First-principles data

SevenNet-0 (machine-learned potential) predicts that TaHf₂Sr₃O₉ (P-3m1) has a minimum optical phonon frequency ω_min at the Γ point (imaginary modes negative) of -53.85 cm⁻¹.

DFT-PBE gives LiHgP (F-43m) (+3% biaxial strain in the (111) plane, other dimensions held) a minimum optical phonon frequency ω_min at the Γ point (imaginary modes negative) of 104.8 cm⁻¹.

PBE+D3(BJ) predicts that titanium disulfide (TiS₂) (P-3m1) (-2.4% uniaxial strain along [1-100]) has a minimum optical phonon frequency ω_min at the Γ point (imaginary modes negative) of 170.8 cm⁻¹.

DFT-PBE gives Ge₅Si₃ (P3m1) (+1% biaxial strain in the (0001) plane) a minimum optical phonon frequency ω_min at the Γ point (imaginary modes negative) of 56.27 cm⁻¹.

SevenNet-0 (machine-learned potential) gives PbYPS (P4/mmm) a minimum optical phonon frequency ω_min at the Γ point (imaginary modes negative) of 39.71 cm⁻¹.

SevenNet-0+D3(BJ) (machine-learned potential) predicts that a two-dimensional crystal of zirconium disulfide (ZrS₂) (-1% biaxial strain in its plane) has a minimum optical phonon frequency ω_min at the Γ point (imaginary modes negative) of 171.4 cm⁻¹.

PET-MAD-S 1.6 (machine-learned potential) gives VTaS₅ (I4mm) a minimum optical phonon frequency ω_min at the Γ point (imaginary modes negative) of -88.28 cm⁻¹.

Stillinger-Weber (force field) gives CdZnSeTe (P3m1) a minimum optical phonon frequency ω_min at the Γ point (imaginary modes negative) of 69.01 cm⁻¹.

DFT-PBE predicts that ZrCoP₂ (P4/nmm) (+3% uniaxial strain along [001], other dimensions held) has a minimum optical phonon frequency ω_min at the Γ point (imaginary modes negative) of 90.15 cm⁻¹.

DFT-PBEsol predicts that Hg₂CdS₃ (Imm2) has a minimum optical phonon frequency ω_min at the Γ point (imaginary modes negative) of 26.35 cm⁻¹.

DFT-r2SCAN gives NbZrN2 (P4/mmm) (on the lattice of HfZrN2) a minimum optical phonon frequency ω_min at the Γ point (imaginary modes negative) of 123.0 cm⁻¹.

DFT-PBEsol predicts that CaHgBiF (P4/nmm) has a minimum optical phonon frequency ω_min at the Γ point (imaginary modes negative) of 19.21 cm⁻¹.

EAM (force field) gives Ni₂Pt₃Fe (Pmmm) a minimum optical phonon frequency ω_min at the Γ point (imaginary modes negative) of 31.90 cm⁻¹.

DFT-PBE predicts that Al2InN3 (Cmc21) (+3% biaxial strain in the (001) plane, other dimensions held) has a minimum optical phonon frequency ω_min at the Γ point (imaginary modes negative) of 124.5 cm⁻¹.

DFT-PBEsol predicts that SnGe3O8 (P2) (-1% uniaxial strain along [001]) has a minimum optical phonon frequency ω_min at the Γ point (imaginary modes negative) of 161.1 cm⁻¹, an average electronic part of the relative permittivity of 4.620 and an orientationally averaged refractive index in the long-wavelength limit of 2.150.

DFT-PBEsol predicts that GaSc₅N₆ (P4/mmm) (on the lattice of Sc5InN6) has a minimum optical phonon frequency ω_min at the Γ point (imaginary modes negative) of -100.1 cm⁻¹.

PET-OMat-S (machine-learned potential) predicts that zinc-blende SiGe (F-43m) (+2.25% shear strain between [110] and [001]) has a minimum optical phonon frequency ω_min at the Γ point (imaginary modes negative) of 395.8 cm⁻¹.

PET-OMAD-S (machine-learned potential) predicts that RbSnBr2I (P4/mmm) has a minimum optical phonon frequency ω_min at the Γ point (imaginary modes negative) of -43.77 cm⁻¹.

MACE-MPA-0 (machine-learned potential) gives NaCuI2O6 (Pc) a minimum optical phonon frequency ω_min at the Γ point (imaginary modes negative) of 30.93 cm⁻¹.

DFT-PBE predicts that a two-dimensional crystal of MoWTe₄ (+1.6% biaxial strain in its plane) has a minimum optical phonon frequency ω_min at the Γ point (imaginary modes negative) of 69.31 cm⁻¹.

GFN1-xTB (tight binding) gives indium arsenide (InAs) (P6₃/mmc) (remark: doubtful: it relaxed to a cell whose proportions differ from the given one's by over 8%) a minimum optical phonon frequency ω_min at the Γ point (imaginary modes negative) of 116.8 cm⁻¹.

PET-MAD-S 1.6 (machine-learned potential) gives Ga₃InSc₂N₆ (Amm2) a minimum optical phonon frequency ω_min at the Γ point (imaginary modes negative) of -113.6 cm⁻¹.

PET-MAD-S 1.6 (machine-learned potential) predicts that Cd2Zn2Se3Te (Pmm2) (+2.4% shear strain between [001] and [010]) has a minimum optical phonon frequency ω_min at the Γ point (imaginary modes negative) of 41.54 cm⁻¹.

DFT-r2SCAN gives AlIn₃P₃Sb (Amm2) a minimum optical phonon frequency ω_min at the Γ point (imaginary modes negative) of 52.14 cm⁻¹.

MACE-MPA-0 (machine-learned potential) predicts that AlAgPt₂Li₄ (R-3m) has a minimum optical phonon frequency ω_min at the Γ point (imaginary modes negative) of 55.02 cm⁻¹.

MACE-MPA-0 (machine-learned potential) predicts that NiCoFe₂B₄ (Pm) has a minimum optical phonon frequency ω_min at the Γ point (imaginary modes negative) of 154.5 cm⁻¹.

DFT-PBEsol predicts that cubic lithium bismuthide has a minimum optical phonon frequency ω_min at the Γ point (imaginary modes negative) of 168.9 cm⁻¹.

GFN1-xTB (tight binding) predicts that Al₃Ga₅P₄As₄ (Cm) has a minimum optical phonon frequency ω_min at the Γ point (imaginary modes negative) of 54.37 cm⁻¹.

PET-OMat-S (machine-learned potential) predicts that Al₃AgRu₄Ti₂ (P4mm) has a minimum optical phonon frequency ω_min at the Γ point (imaginary modes negative) of 64.09 cm⁻¹.

MACE-MPA-0+D3(BJ) (machine-learned potential) gives GaYN₂ (P-4m2) a minimum optical phonon frequency ω_min at the Γ point (imaginary modes negative) of 151.6 cm⁻¹.

rigid-ion Morse (force field) gives zinc zirconate (ZnZrO₃) (R3c) a minimum optical phonon frequency ω_min at the Γ point (imaginary modes negative) of 120.6 cm⁻¹.

DFT-PBE predicts that BiAuSr (P6₃/mmc) (-1% biaxial strain in the (10-10) plane) has a minimum optical phonon frequency ω_min at the Γ point (imaginary modes negative) of -29.74 cm⁻¹.